Calculated properties

MgPtAgIn (space group F-43m)
functional: HSE06
softest optical mode frequency at q = 0 (negative if unstable): 80.68 cm^-1